1. Ge [Fd-3m], Frank partial at the edge of a vacancy-type faulted loop, Burgers vector 1/3⟨111⟩, line along ⟨110⟩, fault plane (111), lowest core structure found, dipole array with cores 16 Å apart: r2SCAN (remark: not checked against measurements) prelogarithmic factor Kb²/4π 0.376 eV/Å, dislocation excess volume per unit length 4.0 Å³/Å
2. InAs [F-43m], Shockley partial of 30° character, Burgers vector 1/6⟨112⟩, line along ⟨110⟩, glide plane (111), core structure: glide set, with its core atoms paired along the line, dipole array with cores 21 Å apart: r2SCAN (remark: not checked against measurements) prelogarithmic factor Kb²/4π 0.094 eV/Å, volume change per unit dislocation length, As/In core average 1.6 Å³/Å
3. CdTe [F-43m], Frank partial at the edge of a vacancy-type faulted loop, Burgers vector 1/3⟨111⟩, line along ⟨110⟩, fault plane (111), lowest core structure found, dipole array with cores 22 Å apart: r2SCAN (remark: not checked against measurements) prelogarithmic factor Kb²/4π 0.161 eV/Å, volume change per unit dislocation length, Cd/Te core average 1.8 Å³/Å
4. InN [P63mc], non-dissociated basal ⟨a⟩ screw dislocation, Burgers vector 1/3⟨11-20⟩, line along ⟨11-20⟩, core structure: glide set, reconstructed with a double period, dipole array with cores 17 Å apart: r2SCAN (remark: not checked against measurements) prelogarithmic factor Kb²/4π 0.335 eV/Å, dislocation excess volume per unit length 1.1 Å³/Å
5. GaP [F-43m], Frank partial at the edge of a vacancy-type faulted loop, Burgers vector 1/3⟨111⟩, line along ⟨110⟩, fault plane (111), lowest core structure found, dipole array with cores 17 Å apart: r2SCAN (remark: not checked against measurements) prelogarithmic factor Kb²/4π 0.384 eV/Å, volume change per unit dislocation length, Ga/P core average 2.9 Å³/Å